Calculated properties

According to r2SCAN meta-GGA, RbNaZnS₂ in C2/c has an electron effective mass of 0.28 m_e. According to HSE06 hybrid DFT, Ni substituting for Pd (next to 2 Cr, 8 Pd and 2 Zn) in CrPd6Zn in Pmmm (1 in 24) (remark: doubtful) has a substitution energy of -0.38 eV. According to EAM (force field), Pd₁₀AgAu in P4/mmm has an energy of mixing from Pd5Au and Pd5Ag in the P4/mmm structure of 0.995 meV/atom. According to r2SCAN meta-GGA, Cu6Ag4ZnCd in Amm2 has a density of states within about 0.4 eV of the Fermi level of 0.273 states/eV per atom. At the DFT (PBEsol) level, S substituting for Te (3-fold site) in In2Te3 in Cm (1 in 21) shows a lattice constant a of 7.501 Å, a lattice constant b of 13.04 Å, a lattice constant c of 4.331 Å, a mean distance from the doped site to its 3 nearest neighbours of 2.549 Å and a change in volume per atom of -1.236 %. Experiment gives undoped Mg2Si (cubic, Fm-3m) a band gap of 0.77 eV. According to DFT-LDA, W substituting for Mg in Mg2Si in Fm-3m (1 in 32) has a calculated widest gap near the Fermi level of 0.273 eV and a calculated gap between filled and empty levels of 0.000 eV. At the HSE06 hybrid DFT level, the (010) surface of KMnF4 in P21/c (3.8 Å film) shows a magnetic moment of 0.67 μB/atom. According to r2SCAN meta-GGA, the LaAu₂In(11-20) surface in P6₃/mmc (12.0 Å thick) has a work function of 3.70 eV. According to r2SCAN meta-GGA, a neutral Zn vacancy (site 7 of 7) in HgZn7SeTe7 in Pm (32-atom cell, from the pure elements) (remark: doubtful) has a formation energy of 2.23 eV. At the DFT (PBEsol) level, a neutral Tl vacancy in Tl2PdBr4 in P4/mmm (28-atom cell) shows a calculated widest gap near the Fermi level of 0.603 eV and a calculated gap between filled and empty levels of 0.000 eV. At the M06-SX level, TiOs2Si in Fm-3m shows a calculated band gap of 0.99 eV. According to optB88-vdW, a neutral Nb_Ti center (next to 6 N) in Ti₂Nb₂CN₃ in P4/mmm (32-atom supercell, referenced to the pure elements) (remark: doubtful: it includes the strain energy of another functional's geometry) has a formation energy of 1.65 eV. At the PBEsol+DMFT level, the CsCuF₃(100) surface in P4/mbm (12.9 Å thick) shows a largest lasting moment of a d shell in the paramagnet of 0.965 μB and a largest instantaneous moment of a d shell of 0.986 μB. At the HISS level, the (001) surface of K4InBr5 in I4/m (9.8 Å film) shows a calculated smallest direct gap of 4.205 eV. At the DFT (PBEsol) level, Al substituting for Si in Mg3Si2 in P4/mbm (1 in 16) shows a density of states within about 0.4 eV of the Fermi level of 0.283 states/eV per atom. Experimentally, WTe2 (Pmn21) has a formation enthalpy of -38 kJ/mol (single crystal, 298.15 K, fluorine combustion calorimetry). At the rev-vdW-DF2 level, Td-tungsten(IV) telluride shows a formation energy of 0.00 eV/atom.